First-principles data

NbZr3S8 (R-3m, no. 166) / rVV10 / cell parameter a: 7.261 Å / unit cell dimension c: 17.83 Å
Nb3Ru4In (R-3m), Sc substituting for Nb (8-fold site), 1 in 12 / r2SCAN meta-GGA / cell parameter a: 4.471 Å / unit cell dimension c: 22.00 Å / mean dopant-site bond length (CN = 8): 2.723 Å / relative change in volume per atom: -0.066 %
Ga4In2As5Sb (C2, no. 5), Ge_{As} (site 1 of 3), 1 in 10 / r2SCAN meta-GGA / cell parameter a: 17.77 Å / lattice parameter b: 5.889 Å / unit cell dimension c: 5.861 Å / mean dopant-site bond length (CN = 4): 2.502 Å / relative change in volume per atom: 0.153 %
Zn2Pd9Mg (P4/mmm, no. 123), Al_{Zn}, 1 in 8 / r2SCAN meta-GGA / cell parameter a: 3.897 Å / unit cell dimension c: 11.65 Å / mean dopant-site bond length (CN = 12): 2.729 Å / relative change in volume per atom: 0.018 %
CoTi4 (I4/m, no. 87) / r2SCAN meta-GGA / cell parameter a: 7.078 Å / unit cell dimension c: 3.053 Å
NiRh3Mg4 (R-3m, no. 166), Zn_{Mg} (next to 3 Ni and 5 Rh), 1 in 16 / r2SCAN meta-GGA / cell parameter a: 4.330 Å / unit cell dimension c: 21.23 Å / mean dopant-site bond length (CN = 8): 2.585 Å / relative change in volume per atom: -0.813 %
Sn2ZrSe6 (P-3m1, no. 164) / r2SCAN+D3(BJ) / cell parameter a: 3.814 Å / unit cell dimension c: 18.65 Å
AuPd3La2P4 (C222, no. 21), Se_{P} (site 2 of 3), 1 in 12 / r2SCAN meta-GGA / cell parameter a: 6.248 Å / lattice parameter b: 6.245 Å / unit cell dimension c: 9.571 Å / mean dopant-site bond length (CN = 4): 2.548 Å / relative change in volume per atom: 1.260 %
thortveitite-type YPS, Ca_{Y}, 1 in 6 / r2SCAN meta-GGA / cell parameter a: 6.850 Å / lattice parameter b: 9.113 Å / unit cell dimension c: 4.744 Å / mean dopant-site bond length (CN = 6): 2.364 Å / relative change in volume per atom: 1.095 %
NaRbS (P4/nmm, no. 129), Zn_{Na}, 1 in 8 / r2SCAN meta-GGA / cell parameter a: 4.725 Å / unit cell dimension c: 7.531 Å / mean dopant-site bond length (CN = 4): 2.513 Å / relative change in volume per atom: 1.159 %
In2Sc3Y2N7 (I4mm, no. 107), C_{N} (next to 1 In and 5 Sc), 14.3% C / r2SCAN meta-GGA / cell parameter a: 3.344 Å / unit cell dimension c: 32.53 Å / mean dopant-site bond length (CN = 6): 2.328 Å / relative change in volume per atom: 1.455 %
RuTaB (Pmma, no. 51), Hf_{Ta} (11-fold site), 1 in 12 / r2SCAN meta-GGA (remark: doubtful: the cells may differ in a second way, such as a distortion that only some of them made, so their differences needn't come from the stated change) / cell parameter a: 10.85 Å / lattice parameter b: 3.189 Å / unit cell dimension c: 6.322 Å / mean dopant-site bond length (CN = 11): 2.654 Å / relative change in volume per atom: 0.463 %
Ge2N2O (Cm, no. 8), Na_{Ge}, 1 in 12 / r2SCAN meta-GGA / cell parameter a: 5.761 Å / lattice parameter b: 9.438 Å / unit cell dimension c: 5.124 Å / mean dopant-site bond length (CN = 4): 2.353 Å / relative change in volume per atom: 0.882 %
ordered Sn0.375Si0.625 (I-42m, no. 121), Sb_{Sn} (site 2 of 2), 1 in 15 / r2SCAN meta-GGA / cell parameter a: 5.891 Å / unit cell dimension c: 11.66 Å / mean dopant-site bond length (CN = 4): 2.660 Å / relative change in volume per atom: 0.346 %
Au4Sn2Sb (P21/m) / r2SCAN meta-GGA / cell parameter a: 6.477 Å / lattice parameter b: 5.653 Å / unit cell dimension c: 8.721 Å
In2BiSb3Te9 (Cm, no. 8) / HSE06+D3 / cell parameter a: 20.66 Å / lattice parameter b: 4.268 Å / unit cell dimension c: 14.08 Å / density: 6.714 g/cc / mean distance to the closest neighbouring atom: 2.966 Å / lattice parameter β (conventional cell): 128.9 °
Sc4Sb3Te (Cmmm, no. 65), Y_{Sc} (next to 5 Sb and 1 Te), 1 in 16 / r2SCAN meta-GGA / cell parameter a: 8.353 Å / lattice parameter b: 11.81 Å / unit cell dimension c: 4.175 Å / mean dopant-site bond length (CN = 6): 3.028 Å / relative change in volume per atom: 1.127 %
8H-SiC (P63mc), O substituting for C (site 3 of 4), 12.5% O / r2SCAN meta-GGA / cell parameter a: 3.113 Å / unit cell dimension c: 19.80 Å / mean dopant-site bond length (CN = 4): 1.858 Å / relative change in volume per atom: 0.527 %
ordered Hf0.5Ti0.5V4Si3 (C2, no. 5) / r2SCAN meta-GGA / cell parameter a: 10.67 Å / lattice parameter b: 9.562 Å / unit cell dimension c: 4.739 Å
TlLi2I3 (P-4m2, no. 115), Cd_{Tl}, 1 in 4 / r2SCAN meta-GGA / cell parameter a: 4.339 Å / unit cell dimension c: 10.91 Å / mean dopant-site bond length (CN = 8): 3.650 Å / relative change in volume per atom: -1.254 %
ZnPd9Zr2 (P4/mmm, no. 123) / r2SCAN meta-GGA / cell parameter a: 3.989 Å / unit cell dimension c: 11.72 Å
NbMoRu6 (P4/mmm), Zr substituting for Nb, 1 in 4 / r2SCAN meta-GGA / cell parameter a: 3.857 Å / unit cell dimension c: 7.726 Å / mean dopant-site bond length (CN = 12): 2.795 Å / relative change in volume per atom: 0.700 %
Sn2Ru (I4/mcm, no. 140), Mn_{Sn}, 1 in 16 / r2SCAN meta-GGA / cell parameter a: 6.358 Å / unit cell dimension c: 5.768 Å / mean dopant-site bond length (CN = 15): 3.203 Å / relative change in volume per atom: -0.768 %
Sc2GeTe (R3m, no. 160), Se_{Te}, 1 in 7 / r2SCAN meta-GGA / cell parameter a: 3.985 Å / unit cell dimension c: 20.35 Å / mean dopant-site bond length (CN = 6): 2.933 Å / relative change in volume per atom: -1.331 %
Al2Mg2Te2Se3 (C2/m, no. 12) / rev-vdW-DF2 / cell parameter a: 6.918 Å / lattice parameter b: 4.017 Å / unit cell dimension c: 16.68 Å / density: 4.262 g/cc / mean distance to the closest neighbouring atom: 2.612 Å / average distance between Al and its 4 nearest neighbours: 2.528 Å
Zn2CaSb2 (Amm2, no. 38) / r2SCAN meta-GGA / cell parameter a: 4.361 Å / lattice parameter b: 4.290 Å / unit cell dimension c: 13.83 Å
NiPd9V2 (P4/mmm, no. 123), Pt_{Pd} (site 2 of 4), 1 in 36 / r2SCAN meta-GGA / cell parameter a: 3.858 Å / unit cell dimension c: 11.62 Å / mean dopant-site bond length (CN = 12): 2.746 Å / relative change in volume per atom: 0.023 %
Ta2CSe2 (C2/m, no. 12) / r2SCAN+D3(BJ) / cell parameter a: 5.754 Å / lattice parameter b: 3.319 Å / unit cell dimension c: 9.254 Å / density: 10.22 g/cc / mean distance to the closest neighbouring atom: 2.382 Å / average distance between Se and its 3 nearest neighbours: 2.606 Å
In6NAs5 (Cm, no. 8) / r2SCAN meta-GGA / cell parameter a: 7.217 Å / lattice parameter b: 12.58 Å / unit cell dimension c: 7.221 Å
Cu3AuBa2As4 (C222, no. 21), Sn_{As} (site 1 of 3), 1 in 12 / r2SCAN meta-GGA / cell parameter a: 6.376 Å / lattice parameter b: 6.394 Å / unit cell dimension c: 10.30 Å / mean dopant-site bond length (CN = 4): 2.668 Å / relative change in volume per atom: 1.355 %
GaBiO3 (P21/c, no. 14), Zn_{Ga}, 1 in 8 / HSE06 hybrid DFT / cell parameter a: 7.413 Å / lattice parameter b: 5.231 Å / unit cell dimension c: 8.037 Å / mean dopant-site bond length (CN = 5): 2.137 Å / relative change in volume per atom: -4.742 %
Cd2ZnSe3 (Imm2), Br substituting for Se (next to 2 Cd and 2 Zn), 1 in 15 / r2SCAN meta-GGA / cell parameter a: 4.257 Å / lattice parameter b: 12.77 Å / unit cell dimension c: 6.030 Å / mean dopant-site bond length (CN = 4): 2.852 Å / relative change in volume per atom: 2.534 %